Computed values

TASK gives interstitial H near the interface of monoclinic ZrO2(001) on amorphous SiO2 (6.8 Å into the amorphous SiO2 from interface 2, bonded to 1 O at charge +1, bonded to 1 Si at charge -1) (remark: one site in one model; its depth differs with its charge; the same calculation in HSE06 missed its lab check) an effective correlation energy U (charge 0) of -1.00 eV.